Computed values

crystal, system, functional, remark, result
"thermal ALD of Ti5Si3 on Si/Ti-terminated Ti5Si3(0001) from Ti(N(CH3)2)4, then SiH3CH3", "doses: 10 Pa for 2 s then 100 Pa for 10 s, with 5 s purges", a mean-field microkinetic model on optB88-vdW//rev-vdW-DF2 (worse than guessing on published processes), "this model missed its lab check; the model has no sink for the precursor's carbon, so any that stays limits growth; saturation is unsure, as dense layers rebuild the surface; no growth of Ti5Si3, with solid Ti2N favoured; that may be false, as this functional puts deposition too far uphill", net Si loading per cycle at T = 100 °C 0.00 atoms/nm²; net Ti loading per cycle at T = 100 °C 0.00 atoms/nm²
"thermal ALD of TiSi2 on Si-terminated C54-TiSi2(111) from TiCl4, then SiH3N(CH3)2", "doses: 10 Pa for 2 s then 100 Pa for 10 s, with 5 s purges", a mean-field microkinetic model on optB88-vdW//rev-vdW-DF2 (worse than guessing on published processes), "this model missed its lab check; some by-products' volatility is assumed; saturation is unsure, as dense layers rebuild the surface; no growth of TiSi2, with solid SiC favoured; that may be false, as this functional puts deposition too far uphill", net Si loading per cycle at T = 300 °C 0.00 atoms/nm²
"thermal ALD of TiSi on Si-terminated TiSi(210) (axes b < c < a) from Ti(N(CH3)2)3Cp, then SiH3N(CH3)2", "doses: 10 Pa for 2 s then 100 Pa for 10 s, with 5 s purges", a mean-field microkinetic model on r2SCAN+rVV10//rev-vdW-DF2 (worse than guessing on published processes), "this model missed its lab check; the model has no sink for the precursor's carbon, so any that stays limits growth; no growth of TiSi, with solid Si3N4 favoured; that may be false, as this functional puts deposition too far uphill", net Si loading per cycle at T = 300 °C 0.00 atoms/nm²; net Ti loading per cycle at T = 300 °C 0.00 atoms/nm²